{"compound": "MnAu6Cd2", "space_group": "C2/m", "method": "r²SCAN", "remark": "not the ground state", "density of states within about 0.4 eV of the Fermi level [states/eV per atom]": 0.265, "spin polarisation near the Fermi level [%]": -2.28, "largest spin moment on one atom [μB]": 4.205}